Simulation summary

compound, case, method, remark, activation barrier (from the adsorbed state) [eV], transition-state energy (relative to the separated reactants) [eV], overall barrier (largest rise from any state to a later one) [eV]
clean Ge(001)-(2×1) surface, "reaction SiH3CH3(g) → SiH2CH3* + H* (dissociative adsorption; SiH2CH3 goes to the Ga atom and H to the Ge atom) at the two atoms of one dimer (bare Ge and bare Ga), cell cross-section 2.56 nm² parallel to the surface", RPBE//r²SCAN+rVV10, r2SCAN+rVV10 missed its lab check on barriers; one fragment hasn't reached its own site, 0.78, 0.92, 0.92